DFT results

- substitutional Ga on Si site 13 (4 Ti, 2 Ge and 1 Si neighbors) in the amorphous Ti0.33(Si,Ge)0.67 contact layer on Si0.5Ge0.5 (sample 4): HSE06+SOC segregation energy relative to the bulk -0.787 eV, n-SBH change -0.00774 eV
- O2 on clean Ru(0001) under +8% strain: PET-MAD (a learned potential) activation energy for O2 dissociation 0.00 eV, reaction energy for dissociative O2 adsorption -7.97 eV
- (10-12) Ru GB with S solute in interstitial void 1: r2SCAN (CP2K, on a learned potential's structure) resistance-area product 0.9688 fΩ m²
- chemisorbed O on 1 ML of Al on V-covered Ag(111) strained by -4.9%: PET-MAD (a learned potential) adsorption energy of oxygen at a coverage of 1/4 ML -5.29 eV, ΔE_ads(O, 1/4 → 1/2 ML) -5.30 eV, energy of adsorption of additional oxygen from 1/2 up to 1 monolayer coverage -5.93 eV, vertical vibrational frequency of oxygen at a coverage of 1/4 monolayer 385 1/cm
- a Σ5(310) grain boundary in Co with C in hole 1: r2SCAN segregation energy per point defect -0.904 eV, grain boundary energy 0.621 J/m², excess volume per unit area 0.232 angstrom, resistance-area product 0.8702 fΩ m²
- Rh Σ11(113) grain boundary with P at interstitial site 2: PET-MAD (a learned potential) segregation energy per point defect -0.926 eV, grain boundary energy -0.808 J/m², excess volume per unit area 1.17 angstrom
- oxygen adlayer formed by 300 langmuirs of O2 at 600 K on Pt(111) strained by +2%: BEEF-vdW (VASP) incremental adsorption energy per atom for the last O atoms -1.11 eV, adsorption energy averaged over all adsorbed O atoms -1.10 eV
- Σ3 (111) twin boundary in copper with one host atom replaced by sulfur at the spacious site and one removed from the crowded site per 7 boundary unit cells: PET-MAD (a learned potential) segregation energy per point defect -0.23 eV, grain boundary energy 0.322 J/m², excess volume per unit area 0.570 angstrom
- As hopping along Si⁰-Si¹⁺-O at a Si(111)/SiO2 interface, model A (entry 50: Si-Si 2.40 Å, Si-O-Si 142°): PET-MAD (a learned potential) formation energy referenced to the atom in crystalline Si 2.29 eV, site energy difference (final site minus initial site) -1.38 eV
- O hopping along O-Si⁴⁺-O in amorphous SiO2, model B (around 110: Si-O-Si 144° and 135°) at -2.1% strain with charge -1: PET-MAD (a learned potential) E_form vs. the atom in crystalline Si and a host of equal charge 4.84 eV, migration barrier height ΔEm 1.19 eV
- B_Ge at the a-Ti0.50(Si,Ge)0.50/Si0.5Ge0.5 interface (wide sample 6, plane 1, site 6, neighbors: 1 Ti, 1 Ge, 2 Si): r2SCAN volume increase due to the dopant -17.2 Å³, energy change remaining after removal of the dopant 0.0026 eV, absolute residual ΔV after dopant removal 2.0 Å³
- P for Si in the film (site 11, with 4 Ti and 4 Si as neighbours) at a contact of amorphous Ti0.50Si0.50 on Si, sample 11: r2SCAN (VASP, relaxed) segregation energy relative to the bulk -0.396 eV, n-SBH change -0.0018 eV, volume increase due to the dopant -1.21 Å³
- a (10-15) grain boundary in Ru with C in hole 2 and C for its roomy atom and S for its tight atom: r2SCAN segregation energy per point defect -1.11 eV, excess volume per unit area 0.991 angstrom, resistance-area product 0.8883 fΩ m²
- atomic oxygen on the Mg monolayer supported on Pd/Pt(111) at a strain of +8.2%: the mean of r2SCAN and BEEF-vdW (remark: the structure didn't stay intact) adsorption energy of oxygen at a coverage of 1/4 ML -4.12 eV, ΔE_ads(O, 1/4 → 1/2 ML) -3.94 eV, energy of adsorption of additional oxygen from 1/2 up to 1 monolayer coverage -2.97 eV, vertical vibrational frequency of oxygen at a coverage of 1/4 monolayer 381 1/cm, layer inversion energy for the two outermost layers under adsorbed oxygen 0.88 eV/atom
- HF2Si-OSiF3 molecule: CCSD(T) at the basis limit homolytic Si–O bond cleavage energy 6.590 eV, ΔEr (reaction with F atom) -0.569 eV, ΔE_rxn (with CF radical) -1.014 eV
- S for Si in the film (site 1, with 4 Ti and 3 Si as neighbours) at a contact of amorphous Ti0.50Si0.50 on Si, wide sample 1: a tunnelling model on r2SCAN (VASP, unrelaxed) log10(contact resistivity in ohm-cm²) -9.34
- insertion channel of the SiH(OH) + H3Ge-F reaction: r2SCAN (PySCF) precursor complex binding energy 27.99 kJ/mol, insertion barrier relative to separated reactants -23.88 kJ/mol, ΔE_rxn -297.09 kJ/mol
- P migration along O-Si⁴⁺-O at the Si(110)/SiO2 interface (model C, around site 12, Si-O-Si angles 136° and 130°): PET-MAD (a learned potential) formation energy referenced to the atom in crystalline Si 5.45 eV, site energy difference (final site minus initial site) -1.43 eV
- O/Co/Cu/Co(0001) at +3% strain: BEEF-vdW (Quantum ESPRESSO) adsorption energy of oxygen at a coverage of 1/4 ML -2.81 eV, ΔE_ads(O, 1/4 → 1/2 ML) -2.20 eV, work function at 1/4 ML relative to the clean surface 0.33 eV
- S hop along Si3+–O–Si4+ bridge no. 25 (bridging angle 153°) in Si(001)–SiO2 interface model B at strain ε = +7.5%: PET-MAD (a learned potential) site energy difference (final site minus initial site) 0.369 eV, migration barrier height ΔEm 0.63 eV
- Ga_Si defect at film site 7 of Si/a-Ti0.50Si0.50 interface sample 15 (coordination environment: 7 Ti, 1 Si): a tunnelling model on r2SCAN (our DFT code, on VASP's structure) log10(contact resistivity in ohm-cm²) -9.01
- Σ11(332) GB in copper: PET-MAD (a learned potential) grain boundary energy 0.769 J/m², excess volume per unit area 0.231 angstrom
- oxygen on the (0001) face of scandium: BEEF-vdW (Quantum ESPRESSO, free layers: 2, k points: 12, layers: 4) adsorption energy of oxygen at a coverage of 1/4 ML -6.32 eV, work function at 1/4 ML relative to the clean surface 0.12 eV
- O/Ir(111) system at an applied strain of +4.5%: PET-MAD (a learned potential) adsorption energy of oxygen at a coverage of 1/4 ML -3.20 eV, ΔE_ads(O, 1/4 → 1/2 ML) -2.43 eV, energy of adsorption of additional oxygen from 1/2 up to 1 monolayer coverage -1.65 eV, vertical vibrational frequency of oxygen at a coverage of 1/4 monolayer 389 1/cm
- Si¹⁺–Si¹⁺–O migration pathway of Pb in Si(110)/SiO2 interface model D (entry 51, r(Si–Si) = 2.46 Å, θ(Si–O–Si) = 149°) at ε = +3.0%: PET-MAD (a learned potential) site energy difference (final site minus initial site) -0.418 eV, migration barrier height ΔEm 0.321 eV
- (100) twist grain boundary (Σ = 5) in molybdenum in its second atomic arrangement: r2SCAN (VASP, on a learned potential's structure, cutoff ev: 450, mesh ang: 32, semicore: True) grain boundary energy 2.59 J/m²
- Σ5 twist (100) grain boundary in Co, second form, with B in hole 1 and B in hole 2 and B for its roomy atom: PET-OMATPES (a learned potential) segregation energy per point defect -1.61 eV, grain boundary energy -0.896 J/m², excess volume per unit area 0.796 angstrom
- In_Si at the a-Ti0.50(Si,Ge)0.50/Si0.5Ge0.5 contact (sample 3, plane 3, site 1, neighbours: 2 Ge, 2 Si): r2SCAN (VASP, relaxed) segregation energy relative to the bulk -0.692 eV, n-SBH change 0.0801 eV, volume increase due to the dopant 3.89 Å³
- C diffusion via the S-Si⁴⁺-O path with S substituting for O at the SiO2/Si(110) interface (model A, -2.0% strain, around 20, ∠Si-O-Si = 139° and 135°): PET-MAD (a learned potential) formation energy referenced to the atom in crystalline Si 3.50 eV, site energy difference (final site minus initial site) 0.812 eV
- interstitial C in an amorphous Ti0.50(Si,Ge)0.50 contact film on Si0.5Ge0.5 (site 3, 1 Ti and 2 Ge neighbors, sample 4): r2SCAN volume increase due to the dopant 0.934 Å³, energy change remaining after removal of the dopant 0.0016 eV, absolute residual ΔV after dopant removal 0.087 Å³
- Ca hopping along Si⁴⁺-S(for O)-Si⁴⁺ in amorphous SiO2, model A (across 22: Si-O-Si 136°) with charge +2: PET-MAD (a learned potential) E_form vs. the atom in crystalline Si and a host of equal charge -4.13 eV, site energy difference (final site minus initial site) 0.108 eV
- a Σ5(210) grain boundary in Rh with B in hole 1: PET-MAD (a learned potential) segregation energy per point defect -1.11 eV, grain boundary energy 0.271 J/m², excess volume per unit area 0.549 angstrom